DFT results

rev-vdW-DF2 with spin-orbit coupling gives a 5-layer stack of MoS2 in AbA BcB CaC AbA CaC stacking (sites lettered from the bottom, anions in capitals) (remark: not checked against measurements) an Ev(Γ) vs. top-surface vacuum level of -5.511 eV, a contribution of layer 1 from the bottom to the valence band maximum of 1 %, a contribution of layer 2 from the bottom to the valence band maximum of 10 %, a contribution of layer 3 from the bottom to the valence band maximum of 34 %, a contribution of layer 4 from the bottom to the valence band maximum of 44 % and a contribution of layer 5 from the bottom to the valence band maximum of 11 %.
optB86b-vdW predicts that a MoSe2 bilayer capped with a WSe2 monolayer and stacked AbA CaC AcA from bottom to top (bottom-up stacking notation, uppercase anions, strained into a commensurate 1×1 cell) (remark: not checked against measurements) has an absolute VBM position (referenced to the vacuum above) of -5.169 eV and an E_CBM w.r.t. the vacuum above the top surface of -4.105 eV.
HSE06 on r²SCAN+rVV10 geometries gives the ML ZrSe2/ML Ga2Se3 vdW heterostructure (Ga2Se3 in the polar α-In2Se3 phase) (1×1/1×1 stacking, polar layer strained to match, polarization pointing toward ZrSe2 on its tetrahedral side) (remark: not checked against measurements) a valence band edge relative to the vacuum level above the top surface (at 0.29 of the distance from Γ to M) of -5.374 eV, a contribution of layer 1 from the bottom to the valence band maximum of 100 %, a contribution of layer 2 from the bottom to the valence band maximum of 0.00 %, a M-point conduction-band minimum (CBM) measured from the upper-surface vacuum level of -5.016 eV, a fraction of the CBM probability density in layer 1 from the bottom of 1 % and a fraction of the CBM probability density in layer 2 from the bottom of 99 %.
DFT (LDA) gives a parallel-stacked BN bilayer with the top-layer anions directly above the bottom-layer cations (out-of-plane pressure of 2 GPa, stacking labeled bottom to top, anions in uppercase) (remark: not checked against measurements) an absolute VBM position (referenced to the vacuum above) of -5.945 eV and an E_CBM w.r.t. the vacuum above the top surface of -1.682 eV.
rev-vdW-DF2 with spin-orbit coupling gives a Janus MoSSe homobilayer with atomic sequence S-Mo-Se-Se-Mo-S and stacking sequence AbA BcB from bottom to top (sites labeled bottom to top, uppercase for anions and lowercase for cations) (remark: not checked against measurements) an Ev(Γ) vs. top-surface vacuum level of -6.084 eV, a contribution of layer 1 from the bottom to the valence band maximum of 45 %, a contribution of layer 2 from the bottom to the valence band maximum of 55 %, a conduction-band minimum (CBM) located 0.55 of the way from Γ to K, measured from the upper-surface vacuum level of -4.813 eV, a fraction of the CBM probability density in layer 1 from the bottom of 57 % and a fraction of the CBM probability density in layer 2 from the bottom of 43 %.
optB86b-vdW gives an antiparallel bilayer of MoSe2 in AbA CbC stacking (sites labeled bottom to top, uppercase for anions and lowercase for cations) (remark: not checked against measurements) an absolute VBM position (referenced to the vacuum above) of -5.369 eV and an E_CBM w.r.t. the vacuum above the top surface of -4.093 eV.
r²SCAN+rVV10 predicts that bilayer α-In2Se3 with oppositely polarized layers (tetrahedral sides outward) in AbBcA BaCcB registry (sites labeled bottom to top, uppercase for anions and lowercase for cations) (remark: not checked against measurements; a layer's own planes slip at some shifts, so it may keep its form only by symmetry) has a valence band edge relative to the vacuum level above the top surface (at 0.30 of the distance from Γ to M) of -5.288 eV, a contribution of layer 1 from the bottom to the valence band maximum of 56 %, a contribution of layer 2 from the bottom to the valence band maximum of 44 %, a vacuum-aligned CBM at the Gamma point (top-side vacuum reference) of -4.268 eV, a fraction of the CBM probability density in layer 1 from the bottom of 49 % and a fraction of the CBM probability density in layer 2 from the bottom of 51 %.
rev-vdW-DF2 with spin-orbit coupling predicts that a parallel bilayer of WS2 in AbA BcB stacking (at -4% biaxial strain, sites lettered from the bottom, anions in capitals) (remark: not checked against measurements) has a K-point valence band edge referenced to the upper vacuum level of -5.605 eV, a contribution of layer 1 from the bottom to the valence band maximum of 1 %, a contribution of layer 2 from the bottom to the valence band maximum of 99 %, a conduction-band minimum (CBM) located 0.54 of the way from Γ to K, measured from the upper-surface vacuum level of -4.391 eV, a fraction of the CBM probability density in layer 1 from the bottom of 57 % and a fraction of the CBM probability density in layer 2 from the bottom of 43 %.
r²SCAN+rVV10 gives a 7-layer stack of WSe2 in AbA BcB CaC AbA BcB CaC AbA stacking (sites lettered from the bottom, anions in capitals) (remark: not checked against measurements) an Ev(Γ) vs. top-surface vacuum level of -5.140 eV, a contribution of layer 1 from the bottom to the valence band maximum of 0.00 %, a contribution of layer 2 from the bottom to the valence band maximum of 0.00 %, a contribution of layer 3 from the bottom to the valence band maximum of 2 %, a contribution of layer 4 from the bottom to the valence band maximum of 9 % and a contribution of layer 5 from the bottom to the valence band maximum of 30 %.
r²SCAN+rVV10 gives a parallel bilayer of SnS2 on H-MoTe2 in AbA CaB stacking (bottom-up stacking notation, uppercase anions, strained into a commensurate 1×1 cell) (remark: not checked against measurements; rough, as the gap is nearly or fully closed) a K-point valence band edge referenced to the upper vacuum level of -5.151 eV, a contribution of layer 1 from the bottom to the valence band maximum of 100 %, a contribution of layer 2 from the bottom to the valence band maximum of 0.00 %, a M-point conduction-band minimum (CBM) measured from the upper-surface vacuum level of -5.105 eV, a fraction of the CBM probability density in layer 1 from the bottom of 2 % and a fraction of the CBM probability density in layer 2 from the bottom of 98 %.
optB86b-vdW gives an antiparallel bilayer of HfS2 on H-MoTe2 in AbA CbA stacking (sites lettered from the bottom, anions in capitals, strained to a common lattice) (remark: not checked against measurements; rough, as the gap is nearly or fully closed) an absolute VBM position (referenced to the vacuum above) of -5.412 eV and an E_CBM w.r.t. the vacuum above the top surface of -5.387 eV.
DFT-PBEsol gives monolayer SnSe in the SnS structure (-2% strain in the AC direction, ZZ lattice constant fixed, relaxed from a polar geometry) (remark: not checked against measurements; it has no polar well) an absolute VBM position (referenced to the vacuum above) of -3.977 eV and an E_CBM w.r.t. the vacuum above the top surface of -3.545 eV.
HSE06 on r²SCAN+rVV10 geometries gives the AbA BcB stacking state of parallel-aligned bilayer H-MoTe2 (out-of-plane pressure of 2 GPa, stacking labeled bottom to top, anions in uppercase) (remark: not checked against measurements) an Ev(Γ) vs. top-surface vacuum level of -5.050 eV, a contribution of layer 1 from the bottom to the valence band maximum of 47 %, a contribution of layer 2 from the bottom to the valence band maximum of 53 %, a CBM energy at the K point referenced to the top-surface vacuum level of -3.802 eV, a fraction of the CBM probability density in layer 1 from the bottom of 100 % and a fraction of the CBM probability density in layer 2 from the bottom of 0.00 %.
DFT (LDA) predicts that a parallel bilayer of SnS2 on GaSe in AbbA BcA stacking (sites lettered from the bottom, anions in capitals, strained to a common lattice) (remark: not checked against measurements) has an absolute VBM position (referenced to the vacuum above) of -6.089 eV and an E_CBM w.r.t. the vacuum above the top surface of -5.472 eV.
HSE06 on r²SCAN+rVV10 geometries gives monolayer BN on a polar monolayer of α-In2Se3-type Ga2Se3 (√7×√7 on √3×√3 cells, rotated by 11°, the polar layer strained to fit, the polar layer's dipole away from BN, which lies on its sixfold side) (remark: not checked against measurements) a valence band maximum relative to the vacuum above (at 0.50 of the way from Γ to K in the supercell's folded zone) of -6.545 eV, a contribution of layer 1 from the bottom to the valence band maximum of 100 %, a contribution of layer 2 from the bottom to the valence band maximum of 0.00 %, a lowest conduction band energy (at Γ of the folded supercell zone) minus the top vacuum energy of -4.745 eV, a fraction of the CBM probability density in layer 1 from the bottom of 100 % and a fraction of the CBM probability density in layer 2 from the bottom of 0.00 %.
DFT (r2SCAN) gives monolayer Ga2S3 in the α-In2Se3 structure (with +2% biaxial strain applied, after relaxing an initially polar structure, 4-fold metal sites below 6-fold metal sites) (remark: not checked against measurements) an absolute VBM position (referenced to the vacuum above) of -7.266 eV and an E_CBM w.r.t. the vacuum above the top surface of -5.237 eV.
rev-vdW-DF2 with spin-orbit coupling predicts that a heterobilayer with WS2 on top of polar CuInP2S6 (2x2 on 1x1, misfit strain in the polar layer, its P away from WS2, Cu-free side at the interface) (remark: not checked against measurements) has a valence band maximum relative to the vacuum above (at K in the supercell's folded zone) of -5.733 eV, a contribution of layer 1 from the bottom to the valence band maximum of 0.00 %, a contribution of layer 2 from the bottom to the valence band maximum of 100 %, a lowest conduction band energy (at Γ of the folded supercell zone) minus the top vacuum energy of -5.290 eV, a fraction of the CBM probability density in layer 1 from the bottom of 94 % and a fraction of the CBM probability density in layer 2 from the bottom of 6 %.
r²SCAN+rVV10 gives an antiparallel-stacked heterobilayer of PtS2 atop GaS with the stacking sequence AbbA BaC (bottom-up stacking notation, uppercase anions, strained into a commensurate 1×1 cell) (remark: not checked against measurements) an energy of the top of the valence band measured from the vacuum level on the upper side, at 0.23 of the distance from Γ to K of -6.311 eV, a contribution of layer 1 from the bottom to the valence band maximum of 54 %, a contribution of layer 2 from the bottom to the valence band maximum of 46 %, a conduction band edge position Ec relative to the upper vacuum level, at 0.46 of the way from the zone center to M of -4.651 eV, a fraction of the CBM probability density in layer 1 from the bottom of 3 % and a fraction of the CBM probability density in layer 2 from the bottom of 97 %.
HSE06 on r²SCAN+rVV10 geometries predicts that a 3-layer stack of InSe in AbbA CaaC AccA stacking (sites labeled bottom to top, uppercase for anions and lowercase for cations) (remark: not checked against measurements) has a valence band edge relative to the vacuum level above the top surface (at 0.13 of the distance from Γ to M) of -6.018 eV, a contribution of layer 1 from the bottom to the valence band maximum of 26 %, a contribution of layer 2 from the bottom to the valence band maximum of 49 %, a contribution of layer 3 from the bottom to the valence band maximum of 25 %, a vacuum-aligned CBM at the Gamma point (top-side vacuum reference) of -4.373 eV and a fraction of the CBM probability density in layer 1 from the bottom of 31 %.
DFT (LDA) gives monolayer NbOCl2 in the NbOI2 structure (biaxial strain of +4%, optimized from a polar starting geometry) (remark: not checked against measurements) an absolute VBM position (referenced to the vacuum above) of -5.987 eV and an E_CBM w.r.t. the vacuum above the top surface of -5.098 eV.
rev-vdW-DF2 with spin-orbit coupling predicts that monolayer H-MoTe2 on a polar monolayer of α-In2Se3-type Ga2S3 (1×1 on 1×1 cells, the polar layer strained to fit, the polar layer's dipole away from H-MoTe2, which lies on its sixfold side) (remark: not checked against measurements) has a K-point valence band edge referenced to the upper vacuum level of -4.979 eV, a contribution of layer 1 from the bottom to the valence band maximum of 2 %, a contribution of layer 2 from the bottom to the valence band maximum of 98 %, a M-point conduction-band minimum (CBM) measured from the upper-surface vacuum level of -4.811 eV, a fraction of the CBM probability density in layer 1 from the bottom of 92 % and a fraction of the CBM probability density in layer 2 from the bottom of 8 %.
rev-vdW-DF2 with spin-orbit coupling gives a parallel bilayer of PtSe2 on GaSe in AbbA BcA stacking (sites lettered from the bottom, anions in capitals, strained to a common lattice) (remark: not checked against measurements) an energy of the top of the valence band measured from the vacuum level on the upper side, at 0.25 of the distance from Γ to K of -5.578 eV, a contribution of layer 1 from the bottom to the valence band maximum of 30 %, a contribution of layer 2 from the bottom to the valence band maximum of 70 %, a conduction band edge position Ec relative to the upper vacuum level, at 0.48 of the way from the zone center to M of -4.563 eV, a fraction of the CBM probability density in layer 1 from the bottom of 7 % and a fraction of the CBM probability density in layer 2 from the bottom of 93 %.
rev-vdW-DF2 gives a bilayer of WSSe (S-W-Se from the bottom) in AbA BcB stacking (sites labeled bottom to top, uppercase for anions and lowercase for cations) (remark: not checked against measurements) an absolute VBM position (referenced to the vacuum above) of -4.616 eV and an E_CBM w.r.t. the vacuum above the top surface of -3.535 eV.
HSE06 on r²SCAN+rVV10 geometries predicts that a 3-layer stack of MoSi2N4 in AbBcBbA BcCaCcB CbBaBbC stacking (sites lettered from the bottom, anions in capitals) (remark: not checked against measurements) has an Ev(Γ) vs. top-surface vacuum level of -5.735 eV, a contribution of layer 1 from the bottom to the valence band maximum of 87 %, a contribution of layer 2 from the bottom to the valence band maximum of 12 %, a contribution of layer 3 from the bottom to the valence band maximum of 1 %, a CBM energy at the K point referenced to the top-surface vacuum level of -3.493 eV and a fraction of the CBM probability density in layer 1 from the bottom of 0.00 %.